According to r²SCAN, dolomite-type Mg<sub>0.5</sub>Cd<sub>0.5</sub>CO<sub>3</sub> has an electron mass (in the ab plane) of 0.64 m_e and an electron mass (along c) of 6.3 m_e.